First-principles data

| Compound | Symmetry | Method | Onset of direct absorption at 1 per μm [eV] | Theoretical onset above band gap [eV] | Onset of direct absorption at 10 per μm [eV] | Direct absorption at 589 nm [per μm] | Efficiency of an ideal solar cell 0.5 μm thick by direct absorption [%] |
|---|---|---|---|---|---|---|---|
| monoclinic F₃Fr₂Li | C2/m | r²SCAN shifted to the HSE06 gap | 7.22 | 0.20 | 8.31 | 0.00 | 0.0 |